Computed values

compound  space group  case  theory  result
GaHf4GeC2  P-6m2, hexagonal  substitutional F on the C site, 1 out of 8  r2SCAN+SOC  electronic DOS in a window of about ±0.4 eV centered on the Fermi energy 0.333 states/eV per atom
AlCu5Pt6  C2/m, monoclinic  -  PBEsol  electronic DOS in a window of about ±0.4 eV centered on the Fermi energy 0.643 states/eV per atom
Ir6Hf3ScY2  Immm, orthorhombic  -  r2SCAN+SOC  electronic DOS in a window of about ±0.4 eV centered on the Fermi energy 0.569 states/eV per atom; enthalpy of mixing ΔH_mix from the I4/mmm end members ScHfIr2 and YHfIr2 3.668 meV per atom
TaHf2C2N  P3m1, trigonal  neutral antisite N on the C sublattice (next to 3 Hf and 3 Ta), 54-atom simulation cell  rMS-RPBEl  electronic DOS in a window of about ±0.4 eV centered on the Fermi energy 0.259 states/eV per atom
Heusler SnCo2Hf  -  substitutional Ni on the Co site, 1 out of 16  PBEsol  electronic DOS in a window of about ±0.4 eV centered on the Fermi energy 0.572 states/eV per atom; near-EF spin polarization -11.97 %; maximum spin magnetic moment on a single atom 1.038 Bohr magnetons
Sn2In6Ag2Au3Cu3  Fmm2, orthorhombic  -  r2SCAN  electronic DOS in a window of about ±0.4 eV centered on the Fermi energy 0.295 states/eV per atom; enthalpy of mixing ΔH_mix from the Pmm2 end members Au3AgIn3Sn and Cu3AgIn3Sn 17.4 meV per atom
Al6CrHf  P4/mmm, tetragonal  neutral Cr vacancy, 32-atom simulation cell  HSE06  electronic DOS in a window of about ±0.4 eV centered on the Fermi energy 0.255 states/eV per atom; near-EF spin polarization -21.60 %; net spin magnetization integrated over the cell 6.264 Bohr magnetons; maximum spin magnetic moment on a single atom 3.234 Bohr magnetons
Ni3Pt3FeMn  P-4m2, tetragonal  substitutional Li on the Mn site, 1 out of 4  r2SCAN  electronic DOS in a window of about ±0.4 eV centered on the Fermi energy 0.504 states/eV per atom; near-EF spin polarization -32.37 %; net spin magnetization integrated over the cell 37.99 Bohr magnetons; maximum spin magnetic moment on a single atom 3.986 Bohr magnetons
SnInRu  P4/mbm, tetragonal  -  PBEsol  electronic DOS in a window of about ±0.4 eV centered on the Fermi energy 0.582 states/eV per atom
Sc2Zr6Si  Immm, orthorhombic  -  HSE06  electronic DOS in a window of about ±0.4 eV centered on the Fermi energy 0.799 states/eV per atom; enthalpy of mixing ΔH_mix from the I4/mmm end members Sc8Si and Zr8Si -10.35 meV per atom
SnLaMg  P31m, trigonal  neutral La vacancy, 27-atom simulation cell  r2SCAN  electronic DOS in a window of about ±0.4 eV centered on the Fermi energy 0.635 states/eV per atom
Ba4Se2IBr  P2/m, monoclinic  -  r2SCAN+SOC  electronic DOS in a window of about ±0.4 eV centered on the Fermi energy 0.447 states/eV per atom